Simulation summary

We ran r²SCAN-D4/SMD//B3LYP-D4 with no outer waters on the aqueous conversion of [Cu(H2PO4)(H2O)3] (roughly tetrahedral, singlet, ligand bound by 1 phosphoryl O, protonated at phosphoryl O ×2) to [Cu(H2PO4)(H2O)2] (T-shaped, singlet, ligand bound by 1 phosphoryl O, protonated at phosphoryl O ×2) (balanced by liquid water; ligand, in any protonation state: phosphate) (remark: not checked against measurements) and found that its standard Gibbs energy change at 25 °C is -11.2 kJ/mol.
We ran scalar-relativistic CCSD(T) on the isolated neutral K–Sb diatomic system (lowest-energy spin-unrestricted solution found) (remark: unlike r2SCAN's) and found that its 2M_S at R = 0.25 Å is 2.
We ran rev-vdW-DF2 on CH₃NH* → CH₃* + NH* on the Mo/N-terminated β-Mo₂N(001) surface (remark: this method missed its lab check) and found that its activation energy from the adsorbed reactant is 1.54 eV.
We ran transition-state theory on r²SCAN+rVV10 on the reaction O-[C6H11]* + Ru(EtCp)2 → O-Ru(EtCp)* + [C6H11]EtCp (Ru(EtCp)2 = bis(ethylcyclopentadienyl)ruthenium) at a full inhibitor layer of 3-hexyne (bound by hexyne + H* → C6H11*; 2.5 per nm²) on amorphous HfO2 with 6.7 OH per nm² (1.19 nm² cell, gas at 10 Pa) (remark: not checked against measurements; an unconfirmed saddle; one patch of a glass that a learned potential made; with estimated vibrations) and found that its log10 of the pre-exponential factor for the reaction from the adsorbed state in s⁻¹ at 250 °C is 12.5 and its log10[k(250 °C)/s⁻¹] for the adsorbed precursor state reacting is -22.1.
We ran DFT (LDA) on wurtzite AlN with Sc on 29.2% of the cation sites (stress-free, one quasi-random Al34Sc14N48 cell, single domain) and found that its piezoelectric constant e33 is 2.59 C/m2, its piezoelectric constant e31 is -0.80 C/m2, its piezoelectric constant e15 is -0.28 C/m2 and its e31,eff of a substrate-clamped thin film is -2.48 C/m2.
When F on O's site in a stack of orthorhombic Hf0.5Zr0.5O2 between W(001) electrodes (2.1 Å from the electrode's outer plane at interface 1, at a site bonded to 2 Hf + 1 W, 7.5×10¹³ per cm²) is calculated with LAK (remark: one site in one model; only its sign was checked against measurements), the ΔΦ_e, positive for increasing effective work function is -0.07 eV.
We ran r²SCAN-D4/SMD//B3LYP-D4 on the aqueous cleavage of the Zn-O bond of Zn(OH)(H2O)2-OGa(OH)2(H2O) (a cluster model of an oxide of In, Ga, Zn or Sn, such as IGZO or ITO) by oxalic acid (pathway other than the lowest located, new ligand first coordinates at the metal center, 3 additional waters treated explicitly, 1 molar etchant) (remark: this method missed its lab check; rough, as a constrained structure stands in for a saddle; the metal has fewer neighbors than in many solids, so may react far more easily than its film; the metal may hold too few waters; ωB97M-V's barriers on metals are below measured ones; forms with a further bridge, which can be much lower, were left out) and found that its activation free energy at 25 °C (largest rise from the reactants or any earlier minimum) is 26.9 kJ/mol.
We ran r²SCAN+rVV10 on atomic Cl adsorbed on TiN(111), with a full layer of NH in the places of the next N (1.08 adsorbates per nm²) (remark: not checked against measurements; an idealized termination) and found that its E_ad (negative values indicate attraction to the surface) is -3.00 eV and its E_ad referenced to 0.5 Cl₂ is -1.70 eV.
When O on N's site next to a vacancy of Si in Si2N2O in Cmc21 (charge 0, spin 1/2, about C1 symmetry, nucleus: Si with 1 O at 1.62 Å and 3 N at 1.70 to 1.89 Å, 3.08 Å from the atom with the most spin) is calculated with DFT-HSE06, the atomic spin population (Voronoi partitioning) is 0.018 electrons, the s-orbital spin population in the atom's PAW sphere is 0.003 electrons, the p contribution to the site's PAW-sphere spin magnetisation is 0.005 electrons and the atomic d spin population ρ_d (PAW sphere) is 0.003 electrons.
When dissolved Cu in Ta in P42/mnm is calculated with RPBE on r²SCAN geometries (remark: the same calculation in r2SCAN missed its lab check), the equilibrium activation energy for diffusion by the interstitial mechanism, relative to its most stable site is 3.01 eV.
When an O atom (bonded to 1 In, 1 Ga and 1 Zn; 3.77 Å from the defect) at an O vacancy (charge +2; the missing O was bonded to 3 In and 1 Ga; nearest metals Ga at 2.1 Å, In at 2.4 Å, In at 2.4 Å, In at 2.6 Å and In at 3.1 Å) in amorphous InGaZnO₄ with a low mass density of 5.53 g cm⁻³ is calculated with HSE06 on r²SCAN geometries (remark: such values missed their lab check; a learned potential made the glass), the ¹⁷O quadrupole coupling C_Q (eQV_zz/h) is 5.71 MHz.
We ran r²SCAN+rVV10 on layered hexagonal (held flat) Ga0.75Sc0.25N with B on 8.33% of the cation sites (stress-free, one quasi-random Ga32Sc12B4N48 cell) (remark: the same calculation in HSE06 missed its lab check) and found that its calculated band-gap energy (counting any defect levels) is 1.94 eV.